| Compound | Symmetry | Case | Theory | Remark | Result |
|---|---|---|---|---|---|
| chalcopyrite ZnSnAs2 | I-42d | Bi substituting for Sn, 1 in 8 | AK13 | - | calculated gap between filled and empty levels 0.000 eV |
| Ir5RhAl6(010) surface | Cmmm, orthorhombic | 12.7-Å-thick slab | HISS | - | density of states within about 0.2 eV of the Fermi level 0.205 states/eV per atom |
| Ru2RhCoAl4 | R-3m, rhombohedral | - | DFT-PBEsol | - | density of states within about 0.4 eV of the Fermi level 0.552 states/eV per atom |
| CdAt2 | C2/m, monoclinic | - | r2SCAN+rVV10 | - | lattice constant a 7.536 Å; lattice constant b 4.353 Å; lattice constant c 14.36 Å; density 7.621 g/cm³; mean distance to the nearest neighbour 3.083 Å; mean distance from Cd to its 6 nearest neighbours 3.084 Å |
| Li2NiIn | F-43m, cubic | Zn_Li (next to 4 Li and 4 Ni), sublattice concentration 1/16 | DFT-r2SCAN | - | substitution energy -0.33 eV |
| LaFe2Si | R3m | (11-20) surface, 5.9 Å film | HSE12s | - | magnetic moment 1.35 μB/atom |
| LaIr2PdAl4(10-10) surface | R-3m, rhombohedral | 6.1-Å-thick slab | DFT-HSE06 | - | calculated band gap 0.00 eV |
| ordered NbS0.5Se1.5 | P-6m2, hexagonal | Vac_Se[0] (site 1 of 3), 36-atom supercell | rVV10 | - | density of states within about 0.4 eV of the Fermi level 0.742 states/eV per atom |
| ordered W0.25Mo0.75S1.5Te0.5 | P3m1, trigonal | Fe_Mo (site 3 of 3), 8.33% Fe doping | r2SCAN+rVV10 | - | lattice constant a 3.263 Å; lattice constant c 25.75 Å; mean distance from the doped site to its 6 nearest neighbours 2.377 Å; change in volume per atom -0.132 % |
| Ti2Co2Cu | P4/mbm | (100) surface, 6.7 Å film | DFT (LDA) | - | work function 3.52 eV |
| ordered CoGa0.8Al0.2(101) surface | P4/mmm, tetragonal | 8.3-Å-thick slab | DFT-HSE06 | doubtful | work function 4.22 eV |
| NbW2Mo4(110) surface | I4mm, tetragonal | 11.1-Å-thick slab | N12 | - | calculated band gap 0.00 eV |
| Ba4IrCuZn2(11-20) surface | P-6m2, hexagonal | 11.1-Å-thick slab | GAM | - | density of states within about 0.2 eV of the Fermi level 0.693 states/eV per atom |
| PdSi3P2 | P1, triclinic | In_Si (site 6 of 6), sublattice concentration 1/18 | SCAN | doubtful: it includes the strain energy of another functional's geometry | substitution energy 1.15 eV |
| TiRu4Ge3 | I4/mmm | - | r2SCAN+SOC | doubtful: it includes the strain energy of another functional's geometry | formation energy -0.47 eV/atom |
| Zn2Ga4SeS7 | Pm | - | PET-MAD-S 1.6 (machine-learned potential) | doubtful: it includes the strain energy of another functional's geometry | formation energy -0.76 eV/atom |
| AlLiRb2H6 | Fm-3m | potassium substitutional on rubidium, 1 out of 8 | DFT-PBEsol | - | substitution energy -0.08 eV |
| Ca2Al2O5 | Ima2 | Nb substituting for Ca, 1 in 8 | DFT-r2SCAN | - | net spin moment of the cell 3 μB |
| Pt2Zn3Sn2 | P63/mmc | - | optPBE-vdW | - | density of states within about 0.4 eV of the Fermi level 0.277 states/eV per atom |
| In2Se(11-20) surface | P-3m1, trigonal | 8.1-Å-thick slab | DFT (LDA) | - | calculated band gap 0.00 eV |
| ordered Sr0.5Ca1.5Ge(010) surface | Pmc2_1, orthorhombic | 9.0-Å-thick slab | r2SCAN+D3(BJ)-ATM | - | ionization potential 2.40 eV |
| SrCaNCl(11-20) surface | R3m, rhombohedral | 3.7-Å-thick slab | SCAN+rVV10 | doubtful: it includes the strain energy of another functional's geometry | surface energy 0.77 J/m2 |
| ordered In0.5Al0.5BN2 | Pm, monoclinic | Vac_B[0] (site 1 of 2), supercell size: 32 atoms, reference: pure elements | LAK | doubtful: it includes the strain energy of another functional's geometry | formation energy 6.18 eV |
| VGa2Al8 | P-1 | (001) surface, 13.9 Å film | DFT-PBEsol | - | surface energy 1.08 J/m2 |